First-principles data

Task: estimate the DFT-r2SCAN result for Ba₂Cu₂La₂S₃Se₃ [Pm, #6] (+3% biaxial strain in the (001) plane).
Answer: E(ε) − E(0) 14.13 meV atom⁻¹ and average in-plane stress (σxx + σyy)/2 (tensile > 0) 2.602 GPa

Task: estimate the DFT-r2SCAN result for Ti3Ru3GeSi2 [P-62m].
Answer: N(E) within ~0.2 eV of EF 0.534 states/eV per atom